DFT results

Co2HfSi (Fm-3m)
functional: r²SCAN
reflectance at 450 nm: 50 %
reflectance at 550 nm: 47 %
reflectance at 633 nm: 43 %
reflectance at 650 nm: 42 %

CaZnF<sub>4</sub> (Cmc2<sub>1</sub>)
functional: r²SCAN
C<sub>44</sub>: 28.5 GPa
C<sub>55</sub>: 35.5 GPa
C<sub>66</sub>: 9.6 GPa

CdSn2As2 (R-3m)
functional: r2SCAN+rVV10
G-modulus: 26.5 GPa
Young modulus: 69.2 GPa
lateral contraction ratio ν: 0.30
ρ<sub>calc</sub>: 6.85 g/cm3
bulk modulus: 58.1 GPa
universal anisotropy index A^U: 0.31

La<sub>12</sub>Ni<sub>6</sub>Si (Im-3)
functional: r²SCAN
remark: metallic, and in good metals electrons carry most of the heat
B/G: 4.68
v<sub>l</sub>: 2.78 km/s
v<sub>t</sub>: 1.13 km/s
Debye velocity: 1.28 km/s
T<sub>D</sub>: 127 K
lower limit of lattice thermal conductivity: 0.31 W/(m K)

Sr<sub>4</sub>Cr<sub>3</sub>O<sub>10</sub> (I4/mmm)
functional: r2SCAN+U
B<sub>0</sub>: 158 GPa

Am<sub>6</sub>HfO<sub>12</sub> (R-3)
functional: r²SCAN
magnetic moment per atom: 1.79 μB/atom

InS2BrO8 (C2/m)
functional: r²SCAN
mean net atomic charge of In from Bader analysis: 2.24 e
mean net atomic charge of S from Bader analysis: 4.13 e
mean net atomic charge of Br from Bader analysis: 0.45 e
mean net atomic charge of O from Bader analysis: -1.37 e

C<sub>10</sub>H<sub>13</sub>NO<sub>4</sub> (P-1)
functional: r2SCAN+rVV10 shifted to the HSE06 gap
static refractive index n(0): 1.67
high-frequency dielectric constant: 2.78
RI at 589 nm: 1.70
zero-frequency electronic birefringence Δn(0): 0.291
birefringence value (Δn) at λ = 589 nm: 0.333
V<sub>d</sub>: 28

CrV2O4 (I41/a)
functional: r2SCAN+U
C<sub>11</sub>: 327 GPa
C<sub>12</sub>: 151 GPa
C<sub>13</sub>: 106 GPa
C<sub>33</sub>: 157 GPa
C<sub>44</sub>: 75.0 GPa
C<sub>66</sub>: 91.5 GPa

Ge2VI6 (C2/m)
functional: r2SCAN+U+rVV10
CBM effective mass: 0.62 mₑ

BaZnF<sub>4</sub> (barium zinc fluoride) (I4/mcm)
functional: HSE
computed direct band gap: 6.78 eV
computed E<sub>g</sub>^SOC: 6.75 eV

C<sub>17</sub>H<sub>23</sub>Cl<sub>2</sub>N<sub>3</sub>O<sub>2</sub>Zn (P1)
functional: r2SCAN+rVV10
formation enthalpy: -0.24 eV atom⁻¹

Tl<sub>3</sub>PaU<sub>2</sub>Te<sub>6</sub> (C2/m)
functional: r2SCAN+rVV10
Pa-projected spin moment magnitude from a calculation with spin-orbit coupling: 1.26 Bohr magnetons
U-projected spin moment magnitude from a calculation with spin-orbit coupling: 2.62 Bohr magnetons

ZrNb<sub>3</sub>C<sub>4</sub> (Cmmm)
functional: r²SCAN
mean net atomic charge of Zr from Bader analysis: 1.97 e
mean net atomic charge of Nb from Bader analysis: 1.85 e
mean net atomic charge of C from Bader analysis: -1.88 e

Rb<sub>2</sub>Tl<sub>2</sub>Se<sub>3</sub> (C2/m)
functional: r2SCAN+rVV10
average volume per atom: 38.0 Å3/atom

Cu4Zn4Ga (I4/mmm)
functional: r²SCAN
CIE L*: 87
CIELAB a*: 3
colour coordinate b*: 3
chroma in the CIE L*a*b* colour space: 4